Computed values

TiCu4Zn [Pmmm, no. 47] was studied in DFT (r2SCAN), where its C11 equals 214 GPa, its C12 equals 138 GPa, its C13 equals 75.8 GPa, its C22 equals 174 GPa, its C23 equals 136 GPa and its C33 equals 216 GPa.
Within DFT (r2SCAN), ZrPd6Pt [P4/mmm, no. 123] is found to have a Fermi-level density of states of 0.79 per eV per atom.